Computed values

| Crystal | Space group | System | Theory | Remark | Result |
|---|---|---|---|---|---|
| monoclinic HfO2 | P21/c | La on Hf's site next to interstitial H, charge 0, C1 symmetry | HSE06 at r²SCAN's lattice | - | d(H–O) at the defect 0.974 Å; H...O separation between the hydrogen of the defect and the closest acceptor it points towards 1.875 Å |
| otherwise saturated H/Si(001)-(2×1) surface | - | reaction C3H7* → H* + C3H6(g) (β-hydride elimination; the group's β H atom goes to the Si atom that bore the alkyl) at the two atoms of one dimer (Si-C3H7 and Si-H), 2.36 nm² supercell | r²SCAN+rVV10 | - | zero-point correction to the activation barrier -0.18 eV; ZPE correction to the reaction energy, to the separated products -0.18 eV |
| amorphous SiO2 with 4.1 OH per nm² | - | reaction (O)2Sn(NMe2)2* + H2O → (O)2Sn(NMe2)(OH)* + HNMe2 (co-reactant's ligand exchange; following O-H* + Sn(NMe2)4 → O-Sn(NMe2)3* + HNMe2 and then O-H* + O-Sn(NMe2)3* → (O)2Sn(NMe2)2* + HNMe2; the grafted Sn is bonded to two O of the surface), 1.45 nm² cell | rev-vdW-DF2//r²SCAN+rVV10 | r2SCAN+rVV10 missed its lab check on barriers; one patch of a glass that a learned potential made | ΔE‡ relative to the adsorbed reactants 0.39 eV; E<sub>TS</sub> relative to the separated reactants -0.26 eV; reverse activation barrier E<sub>a</sub>,r with respect to the adsorbed products 1.13 eV; maximum rise in energy from any state to a later one on the full reaction and desorption profile 1.44 eV |
| amorphous-phase In<sub>2</sub>O<sub>3</sub> | - | In atom (bonded to 6 O; 2.89 Å from the defect) at interstitial H (charge -1; as H on metal; nearest metals In at 1.8 Å, In at 2.0 Å, In at 2.9 Å, In at 3.1 Å and In at 3.1 Å) | LAK on r²SCAN geometries | such values missed their lab check, which had only other elements; a learned potential made the glass; usually not the lowest form at this charge; includes a lasting rearrangement of the glass; the sign means little, as η is near 1 | ¹¹⁵In C_Q 126 MHz |